formula & space group & system & method & remark & cleaving energy [J/m²] \\
\hline
VTeSe & P3m1, no. 156 & sheet, 2-layer slab & PBE+D3(BJ) & - & 0.65 \\
MoSeTe & P$\bar{3}$m1, no. 164 & sheet, 2-layer slab & PET-OMAD-S+D3(BJ) (machine-learned potential) & - & 1.05 \\
Sb4SSeTe4 & Cm & sheet, 2 layers & PET-MAD-S 1.6+D3(BJ) (machine-learned potential) & - & 0.39 \\
AlCl3 & C2/m, no. 12 & nanosheet, 2 ML & PET-OMat-S+D3(BJ) (machine-learned potential) & - & 0.19 \\
Janus PtSSe & P3m1, no. 156 & sheet, 3-layer slab & rev-vdW-DF2 & - & 0.55 \\
GaAlO$_3$ & R3m, no. 160 & sheet, 2-layer slab & LDA & doubtful: the reference from which the result counts may be unsound & 1.40 \\
BiTeI & P3m1, no. 156 & sheet, 1L & r2SCAN+rVV10 & - & 0.23 \\
WMoSe4 & Pmma & sheet, 1 layer & optB88-vdW & - & 0.41 \\
Sn$_3$SSe$_5$ & P31m, no. 157 & sheet, 1L & PET-OMat-S+D3(BJ) (machine-learned potential) & - & 0.36 \\
In$_2$ClBr & Amm2, no. 38 & sheet, 2-layer slab & rev-vdW-DF2 & - & 0.31 \\
2H-SnS$_2$ & - & sheet, 2-layer slab & PBE+D3(BJ) & - & 0.33 \\
InGaS2 & P3m1 & sheet, 1 layer & PBE+D3(BJ) & - & 0.29 \\